## polar orthorhombic Pca2₁ HfO2 with an O vacancy at the 180° domain wall on (100), defect of charge 0 at the 3-coordinated O site (0.25, 0.75, 0.25) in paraelectric parent coordinates, one per 51 Å² of wall, tetragonal pattern unreversed, polar layers unshifted
LDA on r2SCAN+rVV10 geometries results
remark: not checked against measurements; the fixed cell favours places midway through a step
binding energy to the wall (positive if they attract): 0.081 eV

## N in place of O at the 180° domain wall on (110) in polar orthorhombic (Pca21) Hf0.5Zr0.5O2, with the tetragonal pattern reversed and the polar layers in register, cations ordered in planes that alternate along c, charge -1, defect at (0.25, 0.75, 0.25) of the non-polar parent's cell, 3-fold O site, one defect per 74 Å² of wall
r2SCAN+rVV10 results
remark: not checked against measurements; uncorrected for its images' field, which can attract the wall
binding energy to the wall (positive if they attract): -0.006 eV
size of its energy difference between the two domains: 0.000 eV